[AFQMC on cohesion (against r²SCAN)] PbSb2O6-type CaSb2O6: auxiliary-field quantum Monte Carlo correction to the cohesive energy = -0.06 eV atom⁻¹